amorphous Al76Ta24 oxide
functional: r2SCAN with HSE06's shift
remark: a learned potential made the glass
theoretical optical band gap Eg from the Tauc plot: 5.13 eV
refractive index (633 nm): 1.822

amorphous 55.7SiO₂·41.2ZrO₂·3.1Al₂O₃
functional: r2SCAN with HSE06's shift
remark: a learned potential made the glass
theoretical optical band gap Eg from the Tauc plot: 5.50 eV
refractive index (633 nm): 1.758

a-Si₀.₉₃Zr₀.₀₇O₀.₃₄₈N₁.₁₀₁
functional: r2SCAN+rVV10
remark: a learned potential made the glass
gravimetric density: 3.145 g/cm3
Young modulus: 204 GPa
average cation CN: 4.11
mean bond length: 1.765 Å
ΔEf: -1.49 eV atom⁻¹

a-In₁₆Ge₁₄Sb₁₇Te₅₃
functional: r2SCAN with HSE06's shift
remark: a learned potential made the glass
refractive index (1550 nm): 4.602

amorphous Al51Lu41Hf8 oxide
functional: DFT-r2SCAN
remark: a learned potential made the glass
static relative permittivity: 11.7

amorphous 47.1In₂O₃·27.9HfO₂·25SiO₂
functional: r2SCAN with HSE06's shift
remark: a learned potential made the glass
refractive index (633 nm): 1.983

amorphous 64Al₂O₃·19Y₂O₃·17La₂O₃
functional: DFT-r2SCAN
remark: a learned potential made the glass
static relative permittivity: 13.0

amorphous 71.8HfO₂·28.2La₂O₃
functional: r2SCAN+rVV10
remark: a learned potential made the glass
gravimetric density: 7.923 g/cm3
Young modulus: 105 GPa
average cation CN: 6.58
mean bond length: 2.294 Å
ΔEf: -3.76 eV atom⁻¹

amorphous Si75Y25 oxynitride with 75% N
functional: r2SCAN+rVV10
remark: a learned potential made the glass
gravimetric density: 3.642 g/cm3
Young modulus: 178 GPa
average cation CN: 4.61
mean bond length: 1.963 Å
ΔEf: -1.77 eV atom⁻¹

amorphous 50.4La₂O₃·34.6MgO·15HfO₂
functional: DFT-r2SCAN
remark: a learned potential made the glass
static relative permittivity: 22.6

a-Ge₂₆Si₃₅S₃₉
functional: DFT-r2SCAN
remark: a learned potential made the glass
static relative permittivity: 11.9

amorphous 95.3TiO₂·4.7Al₂O₃
functional: r2SCAN with HSE06's shift
remark: a learned potential made the glass
theoretical optical band gap Eg from the Tauc plot: 3.97 eV
refractive index (633 nm): 2.413

amorphous As21Ge10Ga9Te60
functional: DFT-HSE06
remark: a learned potential made the glass
theoretical gap without tail states: 1.36 eV

amorphous 85.9SiO₂·8.7B₂O₃·5.4TiO₂
functional: DFT-r2SCAN
remark: a learned potential made the glass
static relative permittivity: 4.07

a-Si₀.₇₆Y₀.₂₄O₀.₆₈₁N₀.₇₉₉
functional: r2SCAN with HSE06's shift
remark: a learned potential made the glass
theoretical optical band gap Eg from the Tauc plot: 4.63 eV
refractive index (633 nm): 1.932

amorphous Ti85Zr15 oxide
functional: DFT-r2SCAN
remark: a learned potential made the glass
static relative permittivity: 30.5

amorphous Si60Sr40 oxide
functional: r2SCAN+rVV10
remark: a learned potential made the glass
gravimetric density: 3.404 g/cm3
Young modulus: 64.8 GPa
average cation CN: 5.17
mean bond length: 2.145 Å
ΔEf: -3.16 eV atom⁻¹

amorphous Zn41In36Ga16Si7 oxide
functional: r2SCAN+rVV10
remark: a learned potential made the glass
gravimetric density: 5.847 g/cm3
Young modulus: 107 GPa
average cation CN: 4.80
mean bond length: 2.028 Å
ΔEf: -1.84 eV atom⁻¹

amorphous 83.2SnO₂·11.6ZnO·5.3Al₂O₃
functional: DFT-r2SCAN
remark: a learned potential made the glass
static relative permittivity: 13.4

amorphous 30.7Al₂O₃·43.1MgO·26.1SiO₂
functional: DFT-HSE06
remark: a learned potential made the glass
theoretical electronic gap counting tail states: 5.25 eV

amorphous 28.6Al₂O₃·49.6HfO₂·21.8Y₂O₃
functional: DFT-r2SCAN
remark: a learned potential made the glass
static relative permittivity: 15.6

amorphous In53Ga36Zn11 oxide
functional: r2SCAN+rVV10
remark: a learned potential made the glass
gravimetric density: 6.203 g/cm3
Young modulus: 107 GPa
average cation CN: 5.11
mean bond length: 2.059 Å
ΔEf: -1.84 eV atom⁻¹

a-Ge₃₁As₁₅S₅₄
functional: r2SCAN with HSE06's shift
remark: a learned potential made the glass
refractive index (1550 nm): 2.522

amorphous 66HfO₂·34SiO₂
functional: r2SCAN+rVV10
remark: a learned potential made the glass
gravimetric density: 6.834 g/cm3
Young modulus: 106 GPa
average cation CN: 5.41
mean bond length: 1.981 Å
ΔEf: -3.43 eV atom⁻¹

amorphous Al55Si45 oxynitride with 11% N
functional: DFT-HSE06
remark: a learned potential made the glass
theoretical electronic gap counting tail states: 4.98 eV

amorphous In52Ga48 oxide
functional: r2SCAN+rVV10
remark: a learned potential made the glass
gravimetric density: 6.179 g/cm3
Young modulus: 112 GPa
average cation CN: 5.21
mean bond length: 2.050 Å
ΔEf: -1.89 eV atom⁻¹

amorphous Al78Ca12Ge10 oxide
functional: DFT-r2SCAN
remark: a learned potential made the glass
static relative permittivity: 10.2

amorphous 54Ta₂O₅·46La₂O₃
functional: r2SCAN with HSE06's shift
remark: a learned potential made the glass
theoretical optical band gap Eg from the Tauc plot: 4.98 eV
refractive index (633 nm): 2.064

amorphous Ti48Ta25Nb7Te20 oxide
functional: r2SCAN+rVV10
remark: a learned potential made the glass
gravimetric density: 5.391 g/cm3
Young modulus: 78.3 GPa
average cation CN: 5.22
mean bond length: 1.941 Å
ΔEf: -2.75 eV atom⁻¹

amorphous 45HfO₂·35ZrO₂·20SiO₂
functional: DFT-r2SCAN
remark: a learned potential made the glass
static relative permittivity: 17.6

amorphous 34.2In₂O₃·36.2SiO₂·29.5GeO₂
functional: r2SCAN+rVV10
remark: a learned potential made the glass
gravimetric density: 5.080 g/cm3
Young modulus: 87.7 GPa
average cation CN: 4.90
mean bond length: 1.967 Å
ΔEf: -2.12 eV atom⁻¹

amorphous Si24Ag15Sb10Se51
functional: DFT-r2SCAN
remark: a learned potential made the glass
static relative permittivity: 15.0